Simulation summary

Formula & Space group & Functional & Formation energy [eV/atom] \\
\hline
CCoMgNi$_{2}$ & P4/mmm & r²SCAN & -0.07 \\